## PrTeCl (P4/nmm)
GGA-PBEsol results
lattice constant a: 4.399 Å
length of lattice vector c: 8.119 Å

## LaTiNO2 (P1)
r²SCAN results
lattice constant a: 5.553 Å
unit-cell parameter b: 5.556 Å
length of lattice vector c: 7.988 Å